Simulation summary

* elementary step AlH(CH3)Cl* → AlH(CH3)* + Cl* at the Al/Ir-terminated (110) surface of IrAl: r2SCAN+rVV10//rev-vdW-DF2 (remark: the same calculation in rev-vdW-DF2 missed its lab check) energy of the activated complex relative to the reactant in the gas phase -3.25 eV
* reaction Rh(acac)(cod)* → Rh(cyclo[CH2CH2CHCHCH2CHCHCH])(acac)* + H* on Rh(111) precovered with 3.8 NH per nm², 1.57 nm² cell, acac: acetylacetonate, cod: 1,5-cyclooctadiene: optB88-vdW//rev-vdW-DF2 (remark: the same calculation in rev-vdW-DF2 missed its lab check on clean surfaces' barriers; any barrier to entering the layer is left out) energy of the activated complex relative to the reactant in the gas phase -0.96 eV
* the reaction cyclo[CH(SiCl3)CHCHCHCH]* → cyclo[CH(SiCl2)CHCHCHCH]* + Cl* on Si-terminated C49-TiSi2(021) (axes a < c < b): RPBE//rev-vdW-DF2 (remark: DFT didn't follow the whole path) energy of the activated complex relative to the reactant in the gas phase 1.53 eV
* reaction Ru(acac)3* → Ru(acac)2* + acac* on Al-terminated RuAl(100) precovered with 1.2 acac per nm², 1.61 nm² cell, acac: acetylacetonate: r2SCAN+rVV10//rev-vdW-DF2 (remark: the same calculation in rev-vdW-DF2 missed its lab check on clean surfaces' barriers; the path may rise further; any barrier to entering the layer is left out; only an estimate, as no saddle converged) energy of the activated complex relative to the reactant in the gas phase -3.71 eV
* the reaction AlH(CH3)2* → AlH(CH3)* + CH3* on Al-terminated θ-CuAl2(001) precovered with 6.8 CH3 per nm², 1.46 nm² cell: rev-vdW-DF2 (remark: this method missed its lab check on clean surfaces' barriers; the saddle has no imaginary mode on a rigid slab; the surface itself rearranges; the layer rearranges into a higher form than its reference, and a lower one may exist) energy of the activated complex relative to the reactant in the gas phase -0.29 eV, coverage-induced shift of the transition-state energy from its clean-surface value, both relative to the gas phase 1.07 eV
* cyclo[C(CH2CH3)CH2CH2CH2CH2CH]* → cyclo[C(CH2CH3)CH2CH2CH2CHCH]* + H* on Ru(0001): RPBE//rev-vdW-DF2 energy of the activated complex relative to the reactant in the gas phase 0.66 eV
* decomposition of surface-bound SiF3CH3 to surface-bound SiF2CH3 and fluorine adatom on Ir(111): RPBE//rev-vdW-DF2 energy of the activated complex relative to the reactant in the gas phase 1.69 eV
* decomposition of surface-bound SiHCl3 to surface-bound SiCl3 and hydrogen adatom on Mo(110): RPBE//rev-vdW-DF2 (remark: it probably has a faster way to split; the saddle is mainly another motion than the bond's breaking; the top lies below the separated reactants or products) energy of the activated complex relative to the reactant in the gas phase 0.38 eV
* SiBr3I(a) → SiBr2I(a) + Br(a) on the Si-terminated (112) face of the tetragonal polymorph of WSi2: r2SCAN+rVV10//rev-vdW-DF2 (remark: the same calculation in rev-vdW-DF2 missed its lab check; the barrier may be far too high, as the path may not begin at the reactant's lowest pose; the saddle is mainly another motion than the bond's breaking) energy of the activated complex relative to the reactant in the gas phase -0.25 eV
* reaction Si2Cl6* → 2 SiCl3* on Si-terminated NbSi2(10-12) precovered with 3.9 CH3O per nm², surface cell area 1.53 nm²: r2SCAN+rVV10//rev-vdW-DF2 (remark: the same calculation in rev-vdW-DF2 missed its lab check on clean surfaces' barriers; the surface itself rearranges; the layer rearranges into a higher form than its reference, and a lower one may exist; only an estimate, as no saddle converged) energy of the activated complex relative to the reactant in the gas phase 0.23 eV
* the reaction SiI3N(C(CH3)(NCH3))(CH3)* → Me-amd* + SiI3* on Ni-terminated δ-Ni2Si(100) (axes b < a < c), Me-amd: N,N'-dimethylacetamidinate: r2SCAN+rVV10//rev-vdW-DF2 (remark: the same calculation in rev-vdW-DF2 missed its lab check; the path may rise further; only an estimate, as no saddle converged; further bonds break past the saddle) energy of the activated complex relative to the reactant in the gas phase -2.13 eV
* reaction H2O* → OH* + H* on Si-terminated CoSi2(111) precovered with 5.4 SiCl per nm², surface cell area 1.12 nm²: r2SCAN+rVV10//rev-vdW-DF2 (remark: the same calculation in rev-vdW-DF2 missed its lab check on clean surfaces' barriers; any barrier to entering the layer is left out) energy of the activated complex relative to the reactant in the gas phase -0.17 eV
* reaction Si2H6* → SiH3SiH2* + H* on Si-terminated ZrSi2(021) (axes c < a < b): optB88-vdW//rev-vdW-DF2 (remark: the same calculation in rev-vdW-DF2 missed its lab check) energy of the activated complex relative to the reactant in the gas phase -0.36 eV
* the reaction SiH2Cl2* → SiH2Cl* + Cl* on Co/Si-terminated CoSi(100) precovered with 20.5 Co per nm², 1.17 nm² cell: RPBE//rev-vdW-DF2 (remark: the saddle is mainly another motion than the bond's breaking; further bonds break past the saddle) energy of the activated complex relative to the reactant in the gas phase 0.37 eV
* elementary step AlH2I* → AlHI* + H* at the Al/Rh-terminated (110) surface of RhAl: RPBE//rev-vdW-DF2 energy of the activated complex relative to the reactant in the gas phase -2.60 eV
* the reaction N2* → 2 N* on Si-terminated tetragonal MoSi2(112) precovered with 9.7 N per nm², 1.24 nm² cell: r2SCAN+rVV10//rev-vdW-DF2 (remark: the same calculation in rev-vdW-DF2 missed its lab check on clean surfaces' barriers; the layer has a lower arrangement that the search missed; the surface itself rearranges; may include a further rebuilding of the surface) energy of the activated complex relative to the reactant in the gas phase 0.41 eV, coverage-induced shift of the transition-state energy from its clean-surface value, both relative to the gas phase -0.53 eV
* reaction Ni(CO)4* → Ni(CO)3* + CO* on Al/Ni-terminated NiAl(110) precovered with 4.3 CO per nm², surface cell area 0.94 nm²: r2SCAN+rVV10//rev-vdW-DF2 (remark: the same calculation in rev-vdW-DF2 missed its lab check on clean surfaces' barriers; any barrier to entering the layer is left out) energy of the activated complex relative to the reactant in the gas phase -0.54 eV
* Cl transfer from adsorbed SiCl3OC(CH3)(CHC(CH3)(O)) to the Si-terminated IrSi(011) surface (lattice constants b < a < c) to give SiCl2OC(CH3)(CHC(CH3)(O))* and Cl*: rev-vdW-DF2 (remark: this method missed its lab check) energy of the activated complex relative to the reactant in the gas phase -1.40 eV
* I abstraction from SiI3N(C(CH3)(NCH3))(CH3)* by the Si-terminated NiSi2(111) surface to give SiI2N(C(CH3)(NCH3))(CH3)* and I*: r2SCAN+rVV10//rev-vdW-DF2 (remark: the same calculation in rev-vdW-DF2 missed its lab check) energy of the activated complex relative to the reactant in the gas phase -0.67 eV
* surface reaction SiI3OC(CH3)(CHC(CH3)(O))(ads) → acac(ads) + SiI3(ads) on PtSi(011) with Si termination (lattice parameters b < a < c), acac: acetylacetonate: r2SCAN+rVV10//rev-vdW-DF2 (remark: the same calculation in rev-vdW-DF2 missed its lab check; only an estimate, as no saddle converged) energy of the activated complex relative to the reactant in the gas phase -1.93 eV
* SiF3CH3* → CH3* + SiF3* on W(110): RPBE//rev-vdW-DF2 (remark: DFT didn't follow the whole path) energy of the activated complex relative to the reactant in the gas phase 1.22 eV
* breakdown of Al(CH2CHCH2)(C2H5)2 already adsorbed on Al/Co-terminated CoAl(110) into Al(CH2CHCH2)(C2H5)* and C2H5*: rev-vdW-DF2 (remark: this method missed its lab check; close to its periodic image, so may depend on the cell's size; the barrier may be far too high, as the path may not begin at the reactant's lowest pose; the path may not begin at the reactant's pose) energy of the activated complex relative to the reactant in the gas phase -2.51 eV
* SiF2I2* ⟶ SiF2I* + I* dissociation on the mixed Ru/Si-terminated (110) facet of RuSi (CsCl type): rev-vdW-DF2 (remark: this method missed its lab check; it probably has a faster way to split) energy of the activated complex relative to the reactant in the gas phase -0.69 eV
* SiCl3N(C(CH3)(NCH3))(CH3)* → SiCl2N(C(CH3)(NCH3))(CH3)* + Cl* on Si-terminated RhSi(011) (MnP-type, b < a < c): rev-vdW-DF2 (remark: this method missed its lab check; the saddle is mainly another motion than the bond's breaking) energy of the activated complex relative to the reactant in the gas phase -0.84 eV